Simulation summary

Task: estimate the HSE06 ΔSCF on r2SCAN+rVV10 geometries result for a Ru atom (in O3Ru; bonded to 3 O, and to Si and 2 Ge of the surface) of reacted RuO4 (split into ORu (on Ge and Si), 2 × O (on Ge and Si) and O (on Si)) on clean, dimerized Si0.5Ge0.5(100) with p(2x2) dimer buckling (0.82 nm⁻² coverage) (remark: not checked against measurements; one random arrangement of the alloy; other products may be lower; less sure for a transition metal in a compound).
Answer: shift in Ru 3d5/2 core ionisation energy relative to ruthenium attached to 4 O in RuO4 gas -11.76 eV